Within MACE-MPA-0 (machine-learned potential), Ba₂Ga₂TaNbO₁₀ (P1̄) is found to have an incompressibility of 113 GPa.